formula, space group, method, undoped conductivity over relaxation time (900 K) [×10¹⁸ per Ω m s]
tetragonal YCuOSe, "P4/nmm, No. 129", r²SCAN with spin–orbit coupling, 0.00015